Calculated properties

ScTaO4 (scandium tantalate) (space group #4) by DFT-PBE → E_form -3.21 eV per atom
VSnTe4 (space group #156) by PBE+D3(BJ) → E_form -0.13 eV per atom